When a regular Si-Si bond with added H and OH near the interface of SiO2 on Si0.75Ge0.25(001) strained to Si (1.6 Å into the Si0.75Ge0.25 from interface 1) is calculated with HSE06 hybrid DFT (remark: one site in one model; a lower structure may be missing; its depth differs with its charge; not checked against measurements), the binding energy (positive if bound) relative to a free H atom and a free OH radical (charge +2 before and after) is 6.09 eV, the binding energy (positive if bound) relative to a free H atom and a free OH radical (charge +1 before and after) is 5.81 eV, the binding energy (positive if bound) relative to a free H atom and a free OH radical (charge 0 before and after) is 5.30 eV, the binding energy (positive if bound) relative to a free H atom and a free OH radical (Fermi level at the VBM of Si0.75Ge0.25) is 5.30 eV, the binding energy (positive if bound) relative to a free H atom and a free OH radical (Fermi level at mid-gap of Si0.75Ge0.25) is 5.30 eV and the binding energy (positive if bound) relative to a free H atom and a free OH radical (Fermi level at the CBM of Si0.75Ge0.25) is 5.30 eV.